Computed values

Compound, Space group, Case, Functional, Result, measured
FeOCl, "Pmmn, orthorhombic", "double counting: following, kelvin: 600", "PBEsol+DMFT at 600 K, paramagnetic", DMFT spectral gap in the paramagnetic state 4.1 eV; largest long-lived local moment along one axis in paramagnetic DMFT 4.7 μB; largest unscreened (instantaneous) local moment along one axis within DMFT 4.74 μB, FeOCl (Pmmn): band gap 1.9 eV
KRuO3, Pm-3m, "double counting: following, kelvin: 600", "PBEsol+DMFT at 600 K, paramagnetic", DMFT spectral gap in the paramagnetic state 0.0 eV; effective mass enhancement from dynamical mean-field theory 1.6; electronic specific heat coefficient γ per formula unit from dynamical mean-field theory 14.8 mJ/(mol K²); largest long-lived local moment along one axis in paramagnetic DMFT 0.8 μB; largest unscreened (instantaneous) local moment along one axis within DMFT 1.81 μB, -
TiOI, Pmmn, "double counting: following, kelvin: 600", "PBEsol+DMFT at 600 K, paramagnetic", DMFT spectral gap in the paramagnetic state 0.4 eV; largest long-lived local moment along one axis in paramagnetic DMFT 1.0 μB; largest unscreened (instantaneous) local moment along one axis within DMFT 1.37 μB, -
ThCo2Si2, "I4/mmm, tetragonal", "double counting: fixed, kelvin: 600", "PBEsol+DMFT at 600 K with a fixed double counting, paramagnetic", DMFT spectral gap in the paramagnetic state 0.0 eV; effective mass enhancement from dynamical mean-field theory 1.7; electronic specific heat coefficient γ per formula unit from dynamical mean-field theory 32.5 mJ/(mol K²); largest long-lived local moment along one axis in paramagnetic DMFT 0.4 μB; largest unscreened (instantaneous) local moment along one axis within DMFT 1.42 μB, -
CoNiAs, "F-43m, cubic", "double counting: fixed, kelvin: 600", "PBEsol+DMFT at 600 K with a fixed double counting, paramagnetic", DMFT spectral gap in the paramagnetic state 0.0 eV; effective mass enhancement from dynamical mean-field theory 1.4; electronic specific heat coefficient γ per formula unit from dynamical mean-field theory 8.6 mJ/(mol K²); largest long-lived local moment along one axis in paramagnetic DMFT 0.2 μB; largest unscreened (instantaneous) local moment along one axis within DMFT 1.44 μB, -
C14 MgCo2, P63/mmc, "double counting: fixed, kelvin: 600", "PBEsol+DMFT at 600 K with a fixed double counting, paramagnetic", DMFT spectral gap in the paramagnetic state 0.0 eV; effective mass enhancement from dynamical mean-field theory 1.9; electronic specific heat coefficient γ per formula unit from dynamical mean-field theory 26.7 mJ/(mol K²); largest long-lived local moment along one axis in paramagnetic DMFT 0.6 μB; largest unscreened (instantaneous) local moment along one axis within DMFT 1.50 μB, -
ZrVCrIn, F-43m, "double counting: fixed, kelvin: 600", "PBEsol+DMFT at 600 K with a fixed double counting, paramagnetic", DMFT spectral gap in the paramagnetic state 0.0 eV; largest long-lived local moment along one axis in paramagnetic DMFT 3.2 μB; largest unscreened (instantaneous) local moment along one axis within DMFT 3.56 μB, -
TaMnCo2, Fm-3m, "double counting: fixed, kelvin: 600", "PBEsol+DMFT at 600 K with a fixed double counting, paramagnetic", DMFT spectral gap in the paramagnetic state 0.0 eV; largest long-lived local moment along one axis in paramagnetic DMFT 3.5 μB; largest unscreened (instantaneous) local moment along one axis within DMFT 3.69 μB, -
TiBr3, R-3, "double counting: following, kelvin: 600", "PBEsol+DMFT at 600 K, paramagnetic", DMFT spectral gap in the paramagnetic state 0.3 eV; largest long-lived local moment along one axis in paramagnetic DMFT 1.0 μB; largest unscreened (instantaneous) local moment along one axis within DMFT 1.46 μB, -
MnTcO3, "R-3, rhombohedral", "u: 4.2, double counting: following, kelvin: 600", "PBEsol+DMFT at 600 K with U = 4.2 eV, paramagnetic", DMFT spectral gap in the paramagnetic state 1.4 eV; largest long-lived local moment along one axis in paramagnetic DMFT 4.7 μB; largest unscreened (instantaneous) local moment along one axis within DMFT 4.77 μB, -
Cr5GaSi2, "I4/mcm, tetragonal", "double counting: fixed, kelvin: 600", "PBEsol+DMFT at 600 K with a fixed double counting, paramagnetic", DMFT spectral gap in the paramagnetic state 0.0 eV; effective mass enhancement from dynamical mean-field theory 1.6; electronic specific heat coefficient γ per formula unit from dynamical mean-field theory 35.6 mJ/(mol K²); largest long-lived local moment along one axis in paramagnetic DMFT 0.7 μB; largest unscreened (instantaneous) local moment along one axis within DMFT 2.21 μB, -
TiFeNi2, "P4/mmm, tetragonal", "u: 6.1, kelvin: 600", "PBEsol+DMFT at 600 K with U = 6.1 eV, paramagnetic", DMFT spectral gap in the paramagnetic state 0.0 eV, -